Calculated properties

[DFT (r2SCAN)] LaReN3 (R-3c): cell volume per atom = 12.2 A^3/atom
[DFT (r2SCAN)] Na2Au3Al (R-3m): cell volume per atom = 19.4 A^3/atom
[r2SCAN+rVV10] hexagonal RhBa3Na (P63/mmc, No. 194): net magnetization = 0.00 μB/atom
[r2SCAN+rVV10] cubic Rh4Mn5Te4 (P-43m, No. 215): heat of formation = -0.37 eV per atom
[DFT (r2SCAN)] tetragonal Sn2ZnBa (P4/nmm, No. 129): heat of formation = -0.38 eV per atom
[r2SCAN+U] rhombohedral GaInMnO4 (R3m, No. 160): cell volume per atom = 12.1 A^3/atom
[hybrid DFT (HSE06)] orthorhombic CeCs2O3 (Cmc21, No. 36): calculated Eg^dir = 4.05 eV
[DFT (r2SCAN)] cubic CoMgBa2O6 (Fm-3m, No. 225): crystal density = 6.05 g cm⁻³, decomposition energy (negative if stable) = 130 meV atom⁻¹, atomisation energy per atom = 4.87 eV per atom